Computed values

r2SCAN gives Zr4RuCu in Cmmm an unscreened plasma energy of the conduction electrons of 3.76 eV, a smallest principal Drude plasma energy ħω_p of 3.43 eV, a first (lowest) plasmon energy of 16.82 eV, a plasmonic FOM (−Re ε/Im ε) at 633 nm of 0.06, a solar absorptance αs (opaque) of 38 % and a VLT (10 nm film) of 18 %.

r2SCAN predicts that La2Cu3Ga5 in P-4m2 has an optical dielectric constant (real part, 633 nm) of -5.5 and an imaginary part of the dielectric constant at a wavelength of 633 nm of 32.

r2SCAN predicts that Zr2Ni2InBi in I-42d has an in-plane (ab) electron effective mass of 0.64 m_0 and an electron effective mass me* along the c direction of 0.61 m_0.

r2SCAN+U predicts that BaTm2NiO5 in Pnma, orthorhombic has an electron effective mass me* along the c direction of 1.5 m_0, an electron m* (∥ b) of 2.5 m_0 and an electron effective mass along the a axis of 43 m_0.

r2SCAN gives Sr3Mg2Zn4 in C2/m, monoclinic a Sr 4d projected DOS at the Fermi level (states/eV per Sr atom) of 0.96 and a Zn 3d projected DOS at the Fermi level (states/eV per Zn atom) of 0.005.

r2SCAN predicts that Er3Cu4Ge4 in Immm, orthorhombic has a 450 nm reflectance of 47 %, a 550 nm reflectance of 44 %, a 633 nm reflectance of 48 % and a 650 nm reflectance of 49 %.

r2SCAN gives Eu3O4Br in Cmcm a computed smallest valence-to-conduction band separation at the same k-point of 0.06 eV.

r2SCAN predicts that MgPd2Al2 in P4/mbm has a dNN(Pd–Al) of 2.56 Å and a dNN(Mg–Al) of 2.87 Å.

HSE06 gives Ca3Pa2ZrN6 in C2/m, monoclinic a computed band gap Eg of 0.00 eV.

r2SCAN gives EuAl2Si2O8 in P-3c1, trigonal a me* of 0.47 m_0.

r2SCAN+rVV10 predicts that In6GaBi2 in Amm2, orthorhombic has a mean Bader basin volume V_Bader of In of 26.3 Å³, a mean Bader basin volume V_Bader of Ga of 21.4 Å³ and a mean Bader basin volume V_Bader of Bi of 33.8 Å³.

HSE06 predicts that Sr3GaP3 in Pnma, orthorhombic has a computed band gap Eg of 1.18 eV.

r2SCAN predicts that V5CrRu2 in I4/mmm, tetragonal has an EFG Vzz (Cr) of 2.61 ×10²¹ V/m², a Cr quadrupolar asymmetry parameter ηQ of 0.00, an absolute value of eQV_zz/h at the chromium nucleus of 9.46 MHz, a highest ν_NQR(Cr) of 4.73 MHz, an EFG Vzz (Ru) of -2.74 ×10²¹ V/m² and a Ru quadrupolar asymmetry parameter ηQ of 0.00.

r2SCAN gives Mg4Au2Ga3 in P-1, triclinic a formation energy from the elements of -0.29 eV/atom.

r2SCAN gives lead(II) pyrovanadate in P21/c, monoclinic a C46 of 5.0 GPa.

r2SCAN gives CaCoZn2Ga in P4/mmm, tetragonal an optical dielectric constant (real part, 633 nm) of 11 and an imaginary part of the dielectric constant at a wavelength of 633 nm of 23.